Q: What does LAK ΔSCF on r2SCAN geometries give for a Hf atom (bonded to 5 O at 1.99 to 2.09 Å; 3.5 Å into the amorphous HfO2 from the electrode's outer plane) in a stack of TiN(001)/a-HfO2/TiN(001) stack with 5.2 extra O atoms per nm² (remark: atoms' shifts narrowly missed their lab check; one small model of the interface; the stack has a lower, rebuilt form; the oxide's binding energies are probably too high)?
A: The Hf 4f binding energy relative to gas-phase HfF4 (solid referenced to the Fermi level, gas to the vacuum level) is -8.63 eV.